{"formula": "AgBiFe₂O₆(O₂)", "sg": "P1", "case": "(111) surface plane, O termination above FeO, from the bulk band edges", "xc": "hybrid DFT (HSE06)", "E_vac − E_VBM [eV]": 6.55}
{"formula": "Te", "sg": "R-3", "case": "(02-21) surface plane, Te termination above Te and Te", "xc": "r²SCAN+rVV10", "displacement of surface tellurium atoms away from the middle of the slab [Å]": -0.39}
{"formula": "beta-NaGaO₂", "case": "point defect Mn_Ga", "xc": "r²SCAN with HSE06 band edges", "free-to-bound emission linewidth at room temperature (hole capture in charge state 0) [eV]": 0.70}
{"formula": "Pa₃Rh₃Sb₄", "sg": "I-43d", "case": "point defect O_Sb, in the growth that favours it most", "xc": "r²SCAN with HSE06 band edges", "defect formation energy at the valence band maximum (q = +1) [eV]": 3.09, "defect formation energy at the valence band maximum (q = -1) [eV]": 3.96, "defect formation energy at the valence band maximum (q = -2) [eV]": 4.49, "defect formation energy at the valence band maximum (q = -3) [eV]": 5.49}
{"formula": "Ca₃C₃Cl₂", "sg": "Cmcm", "case": "(010) surface plane, half a layer of Cl termination above Cl, from the bulk band edges", "xc": "hybrid DFT (HSE06)", "E_vac − E_VBM [eV]": 5.05}
{"formula": "HfCuSi₂", "sg": "P4/nmm", "case": "point defect V_Cu×, Cu-rich", "xc": "DFT (r2SCAN)", "formation energy before relaxation [eV]": 1.57, "variation of the total magnetic moment [μB]": 0.0}
{"formula": "Sr2ZnO3", "sg": "Pnma", "case": "Zn vacancy, in the growth that favours it most", "xc": "r²SCAN with HSE06 band edges", "remark": "further charges may be stable", "defect formation energy at the valence band maximum (q = -2) [eV]": 4.88}
{"formula": "Mg₄Sb₂O₉", "sg": "P-3c1", "case": "point defect F_O, site 12g at 0.03 0.35 0.91", "xc": "hybrid DFT (HSE06)", "remark": "further charges may be stable", "(+/-) level relative to the valence band maximum [eV]": 3.83, "(+/-) level's depth below the conduction band minimum [eV]": 0.99}
{"formula": "delafossite CuInO₂", "case": "point defect N_O, in the growth that favours it most", "xc": "r²SCAN with HSE06 band edges", "remark": "further charges may be stable", "energy of defect formation with the Fermi level at the gap centre [eV]": 3.54}
{"formula": "Sb₁₆Te₃", "sg": "R-3m", "case": "(10-119) surface plane, Sb₁₆Te₃ termination above Sb₁₆Te₃", "xc": "r²SCAN+rVV10", "displacement of surface tellurium atoms away from the middle of the slab [Å]": -0.14}
{"formula": "TiNiCuIn", "sg": "F-43m", "case": "(100) surface plane, half a layer of NiCu termination above TiIn", "xc": "DFT (r2SCAN)", "displacement of surface nickel atoms away from the middle of the slab [Å]": -0.30, "displacement of surface copper atoms away from the middle of the slab [Å]": -0.11}
{"formula": "HgSbAs", "sg": "R3m", "xc": "r²SCAN+rVV10", "cell volume per atom [Å3/atom]": 28.7}
{"formula": "MgO", "case": "Ti_Mg-N_O associate", "xc": "DFT (r2SCAN)", "(2+/+) level relative to the valence band maximum [eV]": -0.30, "(+/0) level relative to the valence band maximum [eV]": 3.56, "(0/-) level relative to the valence band maximum [eV]": 5.44}
{"formula": "SrAl2GeO6", "sg": "C2/c", "case": "Al on Ge's site", "xc": "r²SCAN with HSE06 band edges", "remark": "further charges may be stable", "(0/-) level relative to the valence band maximum [eV]": 2.15, "(0/-) level's depth below the conduction band minimum [eV]": 3.47}
{"formula": "Ca₁₀Si₆F", "sg": "I-42m", "case": "(101) surface plane, half a layer of SiF termination above Ca", "xc": "DFT (r2SCAN)", "displacement of surface silicon atoms away from the middle of the slab [Å]": -0.65, "displacement of surface fluorine atoms away from the middle of the slab [Å]": -0.32}
{"formula": "CsNiI₃", "sg": "P6₃/mmc", "case": "(10-10) surface plane, Cs termination above I", "xc": "r²SCAN+U+rVV10", "displacement of surface cesium atoms away from the middle of the slab [Å]": -0.29}